{"formula": "Cr5C2Se", "sg": "P1", "xc": "DFT-r2SCAN", "magnetic moment per atom [μB/atom]": 0.33}
{"formula": "TaPt3", "sg": "P63/mmc", "case": "no spin", "xc": "DFT-r2SCAN", "heat of formation [eV per atom]": -0.74}